{"compound": "AlKSb₄", "space_group": "Pnma, orthorhombic", "method": "DFT-r2SCAN", "ΔEf [eV atom⁻¹]": -0.33}
{"compound": "AgCu2PS4", "space_group": "Pmn21", "method": "DFT-r2SCAN", "magnetic moment per atom [μB/atom]": 0.00}
{"compound": "Pd6Ag3Ge", "space_group": "P21/m", "system": "(001) surface", "method": "DFT-r2SCAN", "surface energy per unit area [J m⁻²]": 1.32}
{"compound": "Hf₂Se", "space_group": "P6₃/mmc, hexagonal", "system": "interstitial hydrogen atom (Hᵢ)", "method": "DFT-r2SCAN", "single-atom hydrogen binding energy in the host [eV]": 0.36, "partial atomic volume of a single added H atom [Å^3]": 0.7, "change in total magnetic moment of the cell on adding one H atom [μ_B]": 0.00}
{"compound": "K₅Se₃", "space_group": "I4/m, tetragonal", "method": "r2SCAN+rVV10", "magnetic moment per atom [μB/atom]": 0.00}
{"compound": "Zn₉Au₂Sr", "space_group": "I4₁/amd, tetragonal", "method": "DFT-r2SCAN", "ρ_calc [g/cm3]": 8.86, "ΔE vs. competing phases [meV atom⁻¹]": 14, "E_coh [eV atom⁻¹]": 2.10, "density of states at the Fermi energy [per eV per atom]": 0.31}
{"compound": "GaSiSe", "space_group": "R3̄m, rhombohedral", "method": "r2SCAN+D4", "ρ_calc [g/cm3]": 4.21, "ΔE vs. competing phases [meV atom⁻¹]": 3}
{"compound": "BiCuTe2", "space_group": "Pnma", "method": "DFT-r2SCAN", "ρ_calc [g/cm3]": 7.20, "ΔE vs. competing phases [meV atom⁻¹]": 42, "E_coh [eV atom⁻¹]": 2.83}